Compound & Case & Theory & Remark & log10 of the reactive uptake coefficient at 300 °C, excluding site blocking by the layer \\
\hline
dissociation of adsorbed CH$_{3}$CH$_{2}$I into CH$_{3}$CHI* and H* on Ru(0001) bearing 1.3 2,3-dimethyl-1,3-butadiene per nm² & 1.59 nm² cell, dmbd: 2,3-dimethylbutadiene & harmonic transition-state theory on RPBE//rev-vdW-DF2 & any barrier to entering the layer is left out; only an estimate, as no saddle converged; further bonds break past the saddle & -14.1 \\